Computed values

RPBE gives Mn$_{2}$Pd$_{3}$(001) surface [I4/mmm, No. 139] an adsorption energy of H by RPBE of -0.10 eV, an adsorption energy of CO by RPBE of -0.81 eV and an adsorption energy of H less that of CO by RPBE of 0.71 eV.